First-principles data

In3CrO6 [R-3] by r2SCAN+U → computed direct band gap 1.84 eV